Pt (111), bare, reaction Hf(MeCp)2Me(OMe) → C14H19HfO* + H* (by C-H scission; Hf(MeCp)2Me(OMe) = methoxo(methyl)bis(methylcyclopentadienyl)hafnium), 1.07 nm² cell; r2SCAN+rVV10 (remark: its electronic state is in doubt); C–H separation at the saddle point for the bond that breaks: 1.40 Å; lower limit of the transition-state imaginary frequency: 826 cm^-1
bare Cu(111), reaction C3H7O* → C3H6O + H* at a full inhibitor layer of isopropanol (bound by iPrOH → C3H7O* + ½ H2; 3.4 per nm²), 1.48 nm² cell; r2SCAN+rVV10; C–H separation at the saddle point for the bond that breaks: 1.76 Å; smallest of the 3 scissile oxygen–copper bond distances at the transition state: 2.13 Å; longest oxygen–copper distance in the transition state among the 3 such bonds broken in the reaction: 2.70 Å; lower limit of the transition-state imaginary frequency: 833 cm^-1; zero-point energy correction to the activation energy: -0.22 eV
bare cubic TaN(100), distorted, reaction MoO2(acac)2 → C10H13MoO6* + H* (by C-H scission, on the surface's metal atoms; MoO2(acac)2 = bis(acetylacetonato)dioxomolybdenum), 1.54 nm² cell; r2SCAN+rVV10 (remark: crowded by its periodic images; its electronic state is in doubt; other bonds change too; the ideal slab's distortion is peculiar to this cell); C–H separation at the saddle point for the bond that breaks: 1.66 Å; lower limit of the transition-state imaginary frequency: 913 cm^-1; ZPE contribution to the energy of the transition state measured from the separated reactants: -0.13 eV